When NaB3O5 (P21/c) is calculated with revTPSS, the heat of formation is -2.38 eV per atom. In the lab, it shows a formation enthalpy of -2299.1 kJ/mol (monoclinic, 298 K).
When celestine (SrSO4) (Pnma) is calculated with revPBE+D3, the heat of formation is -2.24 eV per atom. Measurements on it find a formation enthalpy of -1444 kJ/mol (celestine, 298 K).
When spinel CdIn2O4 is calculated with optB86b-vdW, the heat of formation is -1.58 eV per atom.
When CeRu2Si2 (I4/mmm) is calculated with vdW-DF2, the heat of formation is -0.73 eV per atom.
We ran BLYP on La10OSe14 (I41/acd, no. 142) and found that its heat of formation is -2.18 eV per atom.
When half-Heusler HfCoSb (F-43m) is calculated with PBE0, the heat of formation is -0.62 eV per atom.
When CuSO4 (Pnma) is calculated with DFT-LDA, the heat of formation is -1.35 eV per atom. As measured, it has a formation enthalpy of -771.4 kJ/mol (chalcocyanite, 298.15 K).
We ran LAK on rock-salt LuN and found that its heat of formation is -1.90 eV per atom. As measured, it has a formation enthalpy of -339 kJ/mol (rock salt).